amorphous InGaZnO4 of low density (4.75 g/cm³), Zn atom (neighbours O at 1.92, 1.97 and 2.01 Å; nearest metal In at 2.77 Å; 5.1 Å from the defect) at an O vacancy (charge +1; the missing O was bonded to 2 In, 1 Ga and 1 Zn; nearest metals Ga at 1.9 Å, Zn at 2.4 Å, In at 2.7 Å, In at 2.8 Å and Zn at 3.4 Å) by HSE06 on r2SCAN geometries (remark: not checked against measurements; a learned potential made the glass; the isotropic part lacks core polarization; this form is never the stable one in HSE06) => isotropic HFCC of ⁶⁷Zn 246 MHz, principal value of A(⁶⁷Zn) with the smallest magnitude 234 MHz, ⁶⁷Zn HFC tensor principal value of intermediate magnitude 238 MHz, ⁶⁷Zn hyperfine principal value (largest in magnitude) 267 MHz